copper sulfide CuS (F-43m) | DFT-r2SCAN | E_f -0.28 eV/atom [lab value: CuS (P63/mmc): formation enthalpy = -53.1 kJ/mol, or -0.275 eV/atom (298 K)]